First-principles data

Task: estimate the PET-MAD-S 1.6 (machine-learned potential) result for substitutional Zn on the In site in Zr₆PdIn in Pm-3 (1/4 substitution).
Answer: substitutional energy 0.57 eV

Q: What does hybrid DFT (HSE06) give for H substituting for O (site 1 of 2) in MgAl2TiO6 in R3 (1 in 24)?
A: The substitutional energy is 5.11 eV.